Simulation summary

formula	symmetry	case	theory	result
B2 CoAl	Pm-3m	(110) surface, 10.0 Å film	PBEsol	vacuum work function 5.0 eV
Ga2NAs(11-20)	R3m	3.6 Å thick film	MACE-MPA-0 (machine-learned potential)	surface energy 0.3 J/m2